Task: estimate the DFT-LDA result for the (101) surface of YScAs (P4/nmm, No. 129) (14.4-Å-thick slab) (remark: doubtful: it includes the strain energy of another functional's geometry).
Answer: surface formation energy 1.78 J/m2